Simulation summary

compound, space group, system, functional, electron affinity [eV]
TiHf₃S₄Se₄, -, "Te on the S site (site 4 of 4) in a sheet, substitution level 1/12", PBEsol, 5.3
CaH2F4, Fddd, "(010) surface, 7.5 Å film", HSE06, 1.1